First-principles data

| Compound | Space group | Method | Result |
|---|---|---|---|
| Ni₆CuAl₅ | Immm, orthorhombic | r2SCAN meta-GGA | elastic constant (C11) 320 GPa; elastic constant (C12) 167 GPa; elastic constant (C13) 52.5 GPa; elastic constant (C22) 202 GPa; elastic constant (C23) 166 GPa; elastic constant (C33) 317 GPa |
| MnFe₃Pd₁₂ | P4/mmm, tetragonal | r2SCAN meta-GGA | mean Bader charge (Mn) 0.95 e; mean Bader charge (Fe) 0.85 e; mean Bader charge (Pd) -0.29 e |
| C₈H₄CuN₄NiS₄ | P4₂/mmc, tetragonal | r²SCAN+rVV10 | calculated band gap 0.0 eV |
| InSnSe₂ | I4mm, tetragonal | r²SCAN+rVV10 | interband ε2 (3 eV) 19; interband ε2 (5 eV) 6.9 |